| compound | system | theory | attractive force drawing S back to the surface after 104.25 fs [eV/Å] |
|---|---|---|---|
| clean Cu(110) surface after addition of 11.2 S/nm² | recoil ejection of S from the surface, 0.72 nm² slab at 0 K, outermost S with 4 bonds to substrate Cu, launched at 6.542 eV along the outward normal, single run | r²SCAN molecular dynamics | 0.20 |